{"formula": "Cl/Si(100)-(2×1) (1 ML, one Cl per dimer atom)", "case": "O atom (in C2H4O; bonded to C, and to Si of the surface) of reacted MeCHO (inserted into a surface Si-Si bond), coverage 0.85 per nm²", "xc": "r2SCAN on r2SCAN+rVV10 geometries", "remark": "other products may be lower", "Bader charge of O (ground state) [e]": -1.38, "Bader charge of O (with the core hole, counting its charge) [e]": -0.82, "adsorbate's gain of Bader electrons with the core hole (which overstates the charge transfer)": 0.33}